Simulation summary

| compound | symmetry | method | remark | enthalpy of formation [eV atom⁻¹] |
|---|---|---|---|---|
| AlIn3Te8 | Cm | r2SCAN+D3(BJ) | - | -0.28 |
| MgHg2ZnTe4 | P-4m2, tetragonal | r2SCAN meta-GGA | - | -0.49 |
| Ta2Nb | P4/nmm | PET-OMat-S (machine-learned potential) | - | 0.00 |
| Cu2MgI4 | I-42m, tetragonal | DFT (PBEsol) | - | -0.66 |
| RbKLi2Se2 | P4mm, tetragonal | DFT (PBEsol) | - | -1.21 |
| HfNb2VN4 | P3m1 | MS0 | - | -1.24 |
| ZrFe3Co2 | Imm2 | r2SCAN meta-GGA | - | -0.17 |
| FeGa2 | Pmmm | r2SCAN meta-GGA | - | -0.11 |
| CdZn3Se3Te | Pmm2, orthorhombic | r2SCAN meta-GGA | - | -0.74 |
| PdCuAsO | P4/nmm, tetragonal | MACE-MPA-0 (machine-learned potential) | - | -0.32 |
| MgPbZnSe3 | P3m1, trigonal | BLYP | - | -0.90 |
| Pb2CdI6 | P-31m | r2SCAN+D3(BJ) | - | -0.97 |
| Mg3Ir2RhSn3 | P-62m, hexagonal | DFT-LDA | - | -0.44 |
| NaInS2 | P-3m1, trigonal | DFT (PBEsol) | - | -0.91 |
| TaTiC | Pmmn, orthorhombic | HSE06 hybrid DFT | doubtful: it includes the strain energy of another functional's geometry | -0.69 |
| YSeF (yttrium fluoroselenide) | P4/nmm, tetragonal | rev-vdW-DF2 | - | -2.99 |
| Ba3Sc2ZrO9 | P-3m1, trigonal | DFT-LDA | doubtful: it includes the strain energy of another functional's geometry | -3.55 |
| La4Y2SnSiC2 | I4/mmm, tetragonal | PET-MAD-S 1.6 (machine-learned potential) | - | -0.55 |
| Ag2CuSiSSe3 | Cm, monoclinic | PET-OMat-S (machine-learned potential) | - | -0.26 |
| ScZrTi2P2 | I4mm, tetragonal | r2SCAN meta-GGA | - | -1.27 |
| Pb2CaSbBr2Cl | P4/mmm, tetragonal | HSE06 hybrid DFT | - | -1.05 |
| Pb4HgS2Se3 | R3m, rhombohedral | PET-OMAD-S (machine-learned potential) | - | -0.29 |
| PtNiO4 | C2/m, monoclinic | rVV10 | - | -0.72 |
| CaZnGe | P63/mmc, hexagonal | DFT (PBEsol) | - | -0.56 |